First-principles data

formula	symmetry	theory	remark	B/G	longitudinal sound velocity [km s⁻¹]	shear wave velocity [km s⁻¹]	average sound velocity [km s⁻¹]	Debye temperature TD [K]	κL,min [W/m-K]
FeN2F2	C2/m, no. 12	r²SCAN+rVV10	-	2.56	3.58	1.82	2.04	251	0.69
Li3NdBi2	P-3m1	r2SCAN	metallic, and in good metals electrons carry most of the heat	1.31	3.46	2.13	2.35	243	0.52
Mg3PN	Pm-3m, no. 221	r2SCAN	-	1.17	8.86	5.60	6.16	756	1.9
Ta4InC3	P63/mmc	r2SCAN	metallic, and in good metals electrons carry most of the heat	1.66	5.63	3.25	3.61	454	1.2
MnRuRhAl	F-43m, no. 216	r2SCAN	metallic, and in good metals electrons carry most of the heat	1.69	6.48	3.72	4.13	519	1.4
BaSrAu2Bi2	P-3m1	r²SCAN+rVV10	metallic, and in good metals electrons carry most of the heat	1.82	2.99	1.68	1.87	178	0.36
Ti2CrCoRh2Al2	P-4m2, no. 115	r2SCAN	metallic, and in good metals electrons carry most of the heat	1.67	6.63	3.83	4.25	528	1.4
KScO2	R-3m, no. 166	r2SCAN	-	1.57	7.56	4.43	4.92	612	1.6
CaMn3Sn4O12	Im-3, no. 204	r²SCAN+U	-	2.10	7.07	3.82	4.26	555	1.6
Ca2Sb2O6(O2)	P-1, no. 2	r2SCAN	-	2.78	5.85	2.88	3.24	398	1.1
Y3Mg3Pd2Au	P-62m	r2SCAN	metallic, and in good metals electrons carry most of the heat	4.17	3.99	1.70	1.92	204	0.52
Hf4IrGa3	Pmm2, no. 25	r2SCAN	metallic, and in good metals electrons carry most of the heat	2.15	4.35	2.33	2.60	293	0.72
Mn2CrVSe6	R3, no. 146	r2SCAN	metallic, and in good metals electrons carry most of the heat	2.31	4.69	2.46	2.75	299	0.71
HfTaNiP	P21/m, no. 11	r2SCAN	metallic, and in good metals electrons carry most of the heat	1.84	5.41	3.04	3.38	407	1.0
LaBi2O6	P-31m, no. 162	r2SCAN	metallic, and in good metals electrons carry most of the heat	2.60	4.70	2.37	2.66	314	0.83
TiMnPd6	P4/mmm, no. 123	r2SCAN	metallic, and in good metals electrons carry most of the heat	2.66	5.03	2.51	2.82	342	0.93
La3Ni8Sn	R3m, no. 160	r2SCAN	metallic, and in good metals electrons carry most of the heat	3.88	4.16	1.82	2.06	244	0.69
V2Te3	C2/m	r²SCAN+rVV10	-	1.60	3.90	2.28	2.52	259	0.56
SrRuGa3	C2/m	r2SCAN	metallic, and in good metals electrons carry most of the heat	2.02	4.68	2.56	2.85	312	0.73
Sc2HfGaC	P4/mmm, no. 123	r2SCAN	metallic, and in good metals electrons carry most of the heat	1.23	6.23	3.89	4.28	491	1.2
ScTiNi	Pnma, no. 62	r2SCAN	metallic, and in good metals electrons carry most of the heat	2.63	5.83	2.93	3.28	382	0.99
LiMoO2(PO4)	P21/c, no. 14	r2SCAN	-	1.57	5.69	3.34	3.70	476	1.3
V10Ge7	P-31m, no. 162	r2SCAN	metallic, and in good metals electrons carry most of the heat	1.22	6.08	3.81	4.19	517	1.3
HfTiC	Pmmn, no. 59	r2SCAN	metallic, and in good metals electrons carry most of the heat	1.58	5.57	3.27	3.62	439	1.1
CoPt6Al	P4/mmm, no. 123	r2SCAN	metallic, and in good metals electrons carry most of the heat	2.73	4.53	2.25	2.52	307	0.84
Mg3CdTe4	P-43m	r²SCAN+rVV10	-	3.00	3.65	1.75	1.97	182	0.38
Ca4YAu5	P4/mmm	r2SCAN	metallic, and in good metals electrons carry most of the heat	2.63	3.22	1.62	1.82	189	0.44
BaNi	P63/mmc, no. 194	r²SCAN+rVV10	metallic, and in good metals electrons carry most of the heat	3.43	2.41	1.11	1.25	117	0.26
YZrSi2	Amm2, no. 38	r2SCAN	metallic, and in good metals electrons carry most of the heat	1.50	6.62	3.93	4.36	482	1.1
CaScIrO6	P-31c, no. 163	r2SCAN	-	2.16	5.59	2.99	3.34	422	1.2
Na3Y3HfS8	R-3m, no. 166	r2SCAN	-	1.48	4.82	2.87	3.18	330	0.71
Ta2Nb3Au	P4/mmm	r2SCAN	metallic, and in good metals electrons carry most of the heat	4.32	4.40	1.85	2.09	238	0.66